DFT results

Within rev-vdW-DF2, the band of the Si-C stretch of CH3 bonded to Si (9 modes per cell) on CH3-terminated Si(111) (one CH3 per surface Si atom) (simulation cell of 1.2 nm²) (remark: not checked against measurements) is found to have an IR intensity per cell from the dynamic dipole normal to the surface of 23 km/mol.
The band of the rock of CH2 bonded to C and N (mixed with the C-C stretch of CH2 bonded to C and N; the 3rd highest in wavenumber of 4 such; one mode per cell) at the reacting site after the step O-H* + SiMe3(NC4H8) → O-SiMe2(NC4H8)* + CH4 on hydroxylated (101) face of α-cristobalite SiO2 with 4.9 OH nm⁻² present as single silanols (simulation cell of 1.6 nm²) was studied in rev-vdW-DF2 (remark: not checked against measurements; the product may have lower forms), where its IR intensity per cell from the dynamic dipole normal to the surface equals 4.9 km/mol.
Within GGA-PBEsol, the band of the bend of OH bonded to Ga (the lower in wavenumber of 2 such; one mode per cell) at the reacting site before the step O-HfCl3* + H2O → O-HfCl2(OH)* + HCl (earlier: HfCl4 binds at O-H and loses Cl as HCl) on amorphous InGaZnO4 with 6.9 OH/nm² (simulation cell of 1.2 nm²) (remark: not checked against measurements; one small patch, and a learned potential made the glass; other bonds also changed, which the equation doesn't show) is found to have an IR intensity per cell from the dynamic dipole normal to the surface of 14 km/mol.